Simulation summary

When the (102) surface of stannite Cu2ZnGeS4 in I-42m is calculated with r²SCAN, the surface energy σ is 0.6 J/m^2.
When the (103) LiRhGe4 surface in I4/mcm is calculated with r²SCAN+rVV10, the surface energy σ is 1.0 J/m^2.
When the (011) CsAgZrTe3 surface in P21/m is calculated with r²SCAN+rVV10, the surface energy σ is 0.4 J/m^2.
When the (100) surface of zinc-blende ZnSe in F-43m is calculated with r²SCAN, the surface energy σ is 0.6 J/m^2. Experimentally, ZnSe (F-43m) has a surface energy of 0.6 J/m² ((110) face, fracture energy, fracture experiments).
We ran r²SCAN on the (332) PaZrCo surface in P4/mbm (spin-paired calculation) and found that its surface energy σ is 1.8 J/m^2.
When the (101) MgCd4S5 surface in I-4m2 is calculated with r²SCAN+rVV10, the surface energy σ is 0.7 J/m^2.
We ran r²SCAN on the (10-12) ErAgTe2 surface in P3m1 and found that its surface energy σ is 0.3 J/m^2.
When the (101) TiSe3 surface in P21/m is calculated with r²SCAN+rVV10, the surface energy σ is 0.3 J/m^2.
We ran r²SCAN on the (132) Rh6CuAl5 surface in Cmmm and found that its surface energy σ is 2.2 J/m^2.
We ran DFT-LDA on the (110) AuCu3-type PrSn3 surface and found that its surface energy σ is 0.8 J/m^2.
When the (10-10) K2Ni12As7 surface in P-6 (spin-paired calculation) is calculated with GGA-PBEsol, the surface energy σ is 0.7 J/m^2.
When the (10-10) surface of C14 Laves phase KAu2 in P63/mmc is calculated with r²SCAN, the surface energy σ is 0.4 J/m^2.
When the (013) surface of La2SnO5 in Pnma is calculated with r²SCAN, the surface energy σ is 0.8 J/m^2.
We ran r²SCAN on the (110) Mg2BN2Cl surface in C2/c and found that its surface energy σ is 0.8 J/m^2.
We ran r²SCAN on the (112) NiRhGe surface in Pnma (spin-paired calculation) and found that its surface energy σ is 1.8 J/m^2.
When the (331) LiRh2As surface in Fm-3m is calculated with r²SCAN, the surface energy σ is 1.1 J/m^2.
When the (22-1) ScHf6N surface in C2/c is calculated with r²SCAN, the surface energy σ is 2.0 J/m^2.
When the (100) Pb2TeO5 surface in C2/c is calculated with r²SCAN, the surface energy σ is 0.3 J/m^2.
When the (0001) Sc3CrO6 surface in R-3 is calculated with r²SCAN+U (remark: may be polar), the surface energy σ is 1.8 J/m^2.
We ran r²SCAN+rVV10 on the (11-1) Au2SnSe3 surface in Cc and found that its surface energy σ is 0.4 J/m^2.
We ran r²SCAN on the (010) facet of Ca2(Se2O5)(SeO3) in P-1 and found that its surface energy σ is 0.1 J/m^2.
We ran r²SCAN+rVV10 on the (210) Cu2In2Te3S surface in C2 and found that its surface energy σ is 0.5 J/m^2.
We ran RPBE on the (100) surface of Pd4ZnSi in Pnma and found that its surface energy σ is 1.2 J/m^2.
When the (110) BaAuSn3 surface in I4mm is calculated with DFT-LDA, the surface energy σ is 0.7 J/m^2.